Simulation summary

Measurements on ZnSe (P63mc) find a band gap of 2.8 eV (wurtzite). We ran HISS on wurtzite ZnSe (P63mc) and found that its theoretical electronic band gap at the HISS level is 2.90 eV and its theoretical E_g^dir − E_g (HISS) is 0.00 eV.
When GaGeCN (R3m) is calculated with HISS, the theoretical electronic band gap at the HISS level is 3.47 eV and the theoretical E_g^dir − E_g (HISS) is 0.29 eV.
Measurements on CuGaSe2 (I-42d) find a band gap of 1.68 eV (chalcopyrite, 300 K). We ran HISS on chalcopyrite CuGaSe2 (I-42d) and found that its theoretical electronic band gap at the HISS level is 1.82 eV and its theoretical E_g^dir − E_g (HISS) is 0.00 eV.
When BeSiP₂ (Pca2₁) is calculated with HISS, the theoretical electronic band gap at the HISS level is 2.32 eV and the theoretical E_g^dir − E_g (HISS) is 0.12 eV.